{"formula": "AgLi7O4", "sg": "Cm, No. 8", "case": "cell parameters taken from NaLi7O4", "xc": "HSEsol", "theoretical band gap [eV]": 3.67}